Calculated properties

At the r2SCAN+rVV10 level, a short-circuited W(110)/wurtzite Al0.67Sc0.33N(0001)/W(110) capacitor (8 cation planes thick, ordered alloy with zigzag chains of the rarer cation, bcc W strained to fit the film, abrupt single-domain model, with 2/3 N added for each outermost cation at its top interface, polarized away from the top interface) (remark: not checked against measurements; an electrode reconstructed; includes any change in the interface's reconstruction) shows an energy change from the stoichiometric interface (relative to N2 at 0 K, uncorrected) of -0.82 eV per N added.
At the r²SCAN level, Mn substituting for Co at the Σ3 (112)[1-10] symmetric tilt grain boundary in fluorite CoSi2 (substituting on the most open Co site, one solute atom per 1.04 nm²) (remark: not checked against measurements) shows a segregation energy from a substitutional site in bulk CoSi2 (negative if bound) of -0.72 eV.
According to ωB97M-V//ωB97X-D3(BJ), the gas-phase proton-transfer reaction NbCl4I + HI → NbCl3I2 + HCl (remark: this method missed its lab check on transition metals' reaction enthalpies) has a reaction enthalpy at 298 K of 10.0 kJ/mol, a Gibbs energy of reaction at 100 °C and 1 bar of 11.2 kJ/mol, a Gibbs energy of reaction at 200 °C and 1 bar of 11.7 kJ/mol, a Gibbs energy of reaction at 300 °C and 1 bar of 12.2 kJ/mol and a Gibbs energy of reaction at 400 °C and 1 bar of 12.7 kJ/mol.
At the r²SCAN level, an In atom (bonded to 6 O; 3.23 Å from the defect) at an O vacancy holding one H (charge -1; as H on metal; the missing O was bonded to 2 Ga; nearest metals Ga at 1.4 Å, Ga at 1.7 Å, Ga at 2.6 Å, In at 2.9 Å and In at 3.5 Å) in amorphous In-Ga-O with In:Ga = 1:2 (remark: not checked against measurements; a learned potential made the glass; metals trap two of the electrons, and in HSE06 such forms are almost never as stable as charge +1; without the cell's charged background, about 0.2 eV higher per unit of positive charge; with the core hole its sign may differ) shows an initial-state In 1s binding-energy shift (relative to its element's mean in the defect-free film) of -0.17 eV and an initial-state In 1s binding-energy shift (relative to the same atom without the defect) of 0.06 eV.
According to harmonic transition-state theory on r2SCAN+rVV10//rev-vdW-DF2, the elementary step SiHOC(CH3)(CHC(CH3)(O))* → SiOC(CH3)(CHC(CH3)(O))* + H* over the Ir(100) slab (remark: the same calculation in rev-vdW-DF2 missed its lab check on barriers; the barrier may be far too high, as the top wasn't joined to the reactant; no saddle, as the path falls straight to the products) has a log10 of the forward rate constant in s⁻¹ (200 °C) of 9.8, a log10 of the forward rate constant in s⁻¹ (300 °C) of 10.5, a log10 of the forward rate constant in s⁻¹ (400 °C) of 11.0 and a log10 of the backward rate constant in s⁻¹ (300 °C, per site at unit coverages) of 5.2.
According to r²SCAN, a Ge monovacancy in the vicinity of the Si0.75Ge0.25(110)/SiO2 interface with Si0.75Ge0.25 epitaxially strained to Si (4.6 Å into the Si0.75Ge0.25 from interface 2, at a site bonded to 4 Si) (remark: one site in one model; a metastable level in HSE06; the defect moves or rebonds away from this site; a nearby site is lower; a lower state of another sort isn't counted; the same calculation in HSE06 missed its lab check) has a transition level above valence band of Si0.75Ge0.25 (+1/0) of 0.26 eV.
At the HSE06 level, N_O-Zr_Al in alpha-Al2O3 (charge -1, spin 1/2, about C1 symmetry, nucleus: Al with 6 O at 1.84 to 2.00 Å, 3.47 Å from the atom with the most spin) shows a quadrupole coupling eQVzz/h of ²⁷Al of -6.85 MHz, a field-gradient asymmetry η of 0.28, a net spin on the atom (in its Voronoi cell) of 0.005 electrons, a net s spin on the atom (in its PAW sphere) of 0.003 electrons, a net p spin on the atom (in its PAW sphere) of 0.002 electrons and a net d spin on the atom (in its PAW sphere) of 0.001 electrons.
According to HSE06 on r2SCAN geometries, an O atom (bonded to 3 In at 2.04 to 2.09 Å) in amorphous In-Ga-O with In:Ga = 2:1 (defect-free, quenched sample 8) (remark: such values missed their lab check; a learned potential made the glass) has a quadrupole coupling C_Q of ¹⁷O of 5.57 MHz.
At the r²SCAN level, C_Ge-S_Ge in Ge-I (in its lowest form at each charge) shows a relaxation volume (charge 0) of -16.4 Å³, a slope of the formation energy with tensile biaxial strain in the (001) plane (charge 0) of 96 meV/%, a slope of the formation energy with tensile strain under uniaxial stress along [110] (charge 0, minimum over orientations) of -14 meV/% and a slope of the formation energy with tensile strain under uniaxial stress along [110] (charge 0, maximum over orientations) of 108 meV/%.
At the HSE06 level, Ag_Zn-v_Zn in wurtzite ZnO (charge -2, spin 1/2, about Cs symmetry, nucleus: O with 3 Zn at 1.92 to 1.97 Å and 1 Ag at 2.07 Å, 2.07 Å from the atom with the most spin) shows a principal ¹⁷O hyperfine value (smallest in size) of -0.70 MHz, a principal ¹⁷O hyperfine value (middle in size) of -0.88 MHz, a principal ¹⁷O hyperfine value (largest in size) of -38.7 MHz and a core-polarization part of the isotropic ¹⁷O hyperfine coupling of 10.3 MHz.
According to r²SCAN, V interstitial in a-Ta4N (relaxed from the largest voids, mean over sites) (remark: this method missed its lab check; a learned potential made the glass; some hops end in hardly any well; single hops understate the barrier to diffusion) has a barrier of the easiest single hop of 1.97 eV and a solution energy at the easiest hop's saddle (against bulk V) of 1.91 eV.
At the LC-ωPBE-D3(BJ)/SMD//B3LYP-D4 with no outer waters and a literature proton hydration energy level, [La(C4H4O6)(H2O)7]⁺ = [La(C4H3O6)(H2O)6] + H2O + H⁺ (aqueous) (ligand, in any protonation state: L-tartrate) (remark: the same calculation in ωB97M-V/SMD missed its lab check; the method's mean absolute error on like measurements is 4.1 log units) shows a pKa at 25 °C of 11.5.
At the r2SCAN+rVV10 level, the etch step Cl2(g) → Cl (on 1 Hf and 1 O) + Cl (on 1 Hf), with the surface's Hf-O parted (Cl2 breaking its Cl-Cl bond) on bare monoclinic HfO2(-111) (1.31 nm² cell) (remark: not checked against measurements; a higher saddle may lie on the way; the saddle covers only a later part of the step; the saddle covers only part of the step) shows a reverse barrier of 0.43 eV.
At the LAK on r2SCAN geometries level, an O atom (bonded to 3 Ga; 3.09 Å from the defect) at an O vacancy (charge 0; the missing O was bonded to 3 Ga; nearest metals Ga at 1.5 Å, Ga at 1.7 Å, Ga at 1.9 Å, Ga at 3.6 Å and Ga at 3.6 Å) in amorphous In-Ga-O with In:Ga = 1:5 (remark: such values missed their lab check; a learned potential made the glass) shows a quadrupole coupling C_Q of ¹⁷O of 6.02 MHz.
According to r²SCAN, Re at the Σ5 (310)/[001] symmetric tilt GB in body-centred cubic W (substituting on the most open W site, one solute atom per 0.79 nm²) (remark: this method missed its lab check) has a segregation energy from a substitutional site in bulk W (negative if bound) of -0.17 eV.
At the CCSD(T) with measured sublimation enthalpies and rev-vdW-DF2's formation energy of the solid level, the reaction 6 Al(CH3CH(CH2)CH3)3(g) + 1/2 [ScBr3]2(g) → Al3Sc(s) + 3 Al(CH3CH(CH2)CH3)2Br(g) + 12 CH3C(CH2)CH3(g) + 6 H2(g) shows a reaction enthalpy at 298 K of 7.41 eV.
According to r2SCAN+rVV10, a surface O atom (bonded to H and Si, and to Mn of the adsorbate; donating an H bond to O; 0.3 Å below the adsorbate-free surface's top heavy atom) beside the adsorbed product of the step O-H* + Mn(MeCp)(CO)3 → O-Mn(CO)3* + MeCpH on (101)-oriented α-cristobalite SiO2 with a single-silanol surface concentration of 4.9 × 10¹⁴ cm⁻² (coverage 0.61 per nm²) (remark: the product may have lower forms) has a bond length O-H of 0.98 Å, a bond length O-Si of 1.66 Å, a bond length O-Mn (to the adsorbate) of 2.35 Å and a hydrogen-bond length from H to its acceptor (donated to O) of 2.06 Å.
According to r2SCAN ΔSCF on r2SCAN+rVV10 geometries, a C atom (in C6H16N2Zr; bonded to 2 H, N and C; one of 2 alike) of the adsorbed product of the step O-H* + O-Zr(NEtMe)3* → (O)2Zr(NEtMe)2* + HNEtMe (earlier: Zr(NEtMe)4 binds at O-H and loses NEtMe as HNEtMe) on amorphous InGaZnO4 with 6.9 OH groups/nm² (coverage 0.86 per nm²) (remark: not checked against measurements; one small patch, and a learned potential made the glass; the surface is metastable, as it has a lower form; the product may have lower forms) has a core-level C 1s binding-energy shift (relative to C bonded to 2 H, N and C in gaseous Zr(NEtMe)4) of -0.52 eV, an initial-state part of the C 1s shift (relative to C bonded to 2 H, N and C in gaseous Zr(NEtMe)4) of 0.23 eV and a final-state (screening) part of the C 1s shift (relative to C bonded to 2 H, N and C in gaseous Zr(NEtMe)4) of -0.75 eV.
At the RPBE on r2SCAN geometries level, potassium diffusing by the vacancy mechanism in hexagonal Ta2AlC in P63/mmc (on Al's site, paired with a vacancy of Al) (remark: not checked against measurements; a lower resting form in this method isn't counted; activation energies built on it missed their lab check) shows a migration barrier (within the (001) plane) of 0.94 eV and a top of the highest hop in which the guest moves (above the lowest guest-vacancy pair) of 0.94 eV.
According to r2SCAN+rVV10, EtCOOH adsorbed on bare monoclinic ZrO2(-111) (coverage 0.75 per nm², intact) (remark: at best metastable, as a reacted form is lower in r2SCAN+rVV10; a bond of the surface opens) has an adsorption energy (negative if bound) of -1.90 eV.
At the r2SCAN+rVV10 level, antipolar orthorhombic (Pbca) Hf0.5Zr0.5O2 with Sc on 3.12% of the cation sites and H on 1.56% of the anion sites (stress-free, one quasi-random Zr16Hf15ScO63H cell) (remark: not checked against measurements) shows an energy relative to the polar Pca21 phase of -13.2 meV per formula unit.
According to HSE06, F_O-P_Si in zircon-type ZrSiO4 (charge -1, spin 1/2, about C1 symmetry, nucleus: O with 1 P at 1.65 Å and 2 Zr at 2.18 to 2.24 Å, 4.21 Å from the atom with the most spin) (remark: this charge is never the stable one) has an isotropic ¹⁷O hyperfine coupling a of -22.5 MHz, an axial ¹⁷O hyperfine coupling b (A∥ = a + 2b) of -1.92 MHz, a quadrupole coupling eQVzz/h of ¹⁷O of -4.87 MHz, a field-gradient asymmetry η of 0.64, a net spin on the atom (in its Voronoi cell) of 0.014 electrons and a net s spin on the atom (in its PAW sphere) of 0.002 electrons.
According to harmonic transition-state theory on rev-vdW-DF2, the dissociation of adsorbed (CH3)3CNH2 into adsorbed (CH3)3CNH and H on O-precovered Mo(110) (10.7 O atoms per nm²) (1.12 nm² cell) (remark: this method missed its lab check on clean surfaces' barriers; the layer has a lower arrangement that the search missed; the barrier may be too high, as the path starts above the reactants' lowest state; the layer rearranges into a higher form than its reference, and a lower one may exist; any barrier to entering the layer is left out; may be too fast, as any rise to the separated fragments isn't counted) has a log10 of the reaction probability per collision from the gas (300 °C, if the layer doesn't block it) of -3.2.
At the r²SCAN level, palladium interstitial migration in orthorhombic TiSi in Pnma (axes b < c < a) shows a Bader charge of Pd (in the lowest state) of -1.35 e, a magnetic moment of Pd (in the lowest state) of 0 μB, a relaxation volume (in the lowest state) of 23.4 Å³, a shortest Pd-Si distance (in the lowest state) of 2.35 Å and a shortest Pd-Ti distance (in the lowest state) of 2.36 Å.
At the BEEF-vdW on rev-vdW-DF2 geometries level, an ordered monolayer of the amine C4H11N (R-NH2 → RNH2*, R = butyl) on bare ZrN(100) (3.18 molecules per nm², 1 per cell) (remark: not checked against measurements) shows a reaction energy per molecule (from the uncoated surface and the gas, negative if favourable) of -0.96 eV and a work function of the uncoated surface of 2.70 eV.
At the HSE06 level, a vacant Si site near the interface between a pseudomorphic Si0.5Ge0.5 layer and its Si(001) substrate (4.8 Å into the Si from interface 1, at a site bonded to 4 Si) (remark: one site in one model; this method missed its lab check) shows an effective correlation energy U (charge 0) of 0.57 eV and an effective correlation energy U (charge -1) of 0.09 eV.
According to r2SCAN-D4//ωB97X-D3(BJ), the gas-phase proton-transfer reaction Ta(NH2)F4 + NH3 → Ta(NH2)2F3 + HF (remark: the same calculation in ωB97M-V missed its lab check on transition metals' reaction enthalpies) has a reaction enthalpy at 298 K of 82.2 kJ/mol.
At the HSE06 on r2SCAN geometries level, an In atom (bonded to 6 O; 3.18 Å from the defect) at interstitial H (charge -1; as H on metal; nearest metals Zn at 1.9 Å, In at 1.9 Å, In at 2.1 Å, In at 3.1 Å and In at 3.2 Å) in amorphous In-Ga-Zn oxide (In:Ga:Zn = 3:1:1) (remark: such values missed their lab check, which had only other elements; a learned potential made the glass; usually not the lowest form at this charge; includes a lasting rearrangement of the glass) shows a quadrupole coupling C_Q of ¹¹⁵In of -263 MHz.
At the HSE06 level, a Zn_i center in cubic Y2O3 in Ia-3 (in the lowest form on its migration path) (remark: not checked against measurements) shows a relaxation volume (charge +2, Fermi level at the valence band top) of 10.9 Å³ and a relaxation volume (charge +2, Fermi level at the conduction band bottom) of 20.1 Å³.
At the HSE06 ΔSCF on r2SCAN+rVV10 geometries level, a C atom (bonded to 2 H, O and C) of intact adsorbed BuOH on hydroxylated anatase TiO2(001) surface (4.7 terminal OH/nm²) (coverage 0.78 per nm²) (remark: the real surface's full reconstruction is left out) shows a core-level C 1s binding energy (from the vacuum level of the adsorbate-free surface, calibrated to one measured line) of 292.19 eV.
According to r²SCAN, a Ga atom (bonded to 4 O; 3.05 Å from the defect) at an O vacancy holding two H (charge 0; as two H on metals; the missing O was bonded to 2 Ga and 1 Zn; nearest metals Ga at 1.7 Å, Zn at 1.8 Å, Ga at 2.1 Å, Ga at 3.0 Å and Ga at 3.3 Å) in amorphous Ga-Zn-O with Ga:Zn = 2:1 (remark: not checked against measurements; a learned potential made the glass; with the core hole its sign may differ) has an initial-state Ga 1s binding-energy shift (relative to its element's mean in the defect-free film) of 0.08 eV and an initial-state Ga 1s binding-energy shift (relative to the same atom without the defect) of -0.07 eV.
According to LDA on r2SCAN+rVV10 geometries, a free-standing (101) film of 8 cation layers cut from non-polar orthorhombic (Pbcn) Hf0.5Zr0.5O2 (indexed on a 4.9 × 5.7 × 5.2 Å cell, Hf and Zr in alternate planes, with 2 H2O taken up on each face per 41 Å² cell) (remark: the same calculation in r2SCAN+rVV10 missed its lab check; the bare film is only metastable; it may have no barrier to the lower form; only metastable) has an energy change from the bare film (per H2O taken up, negative if favorable) of -1.826 eV.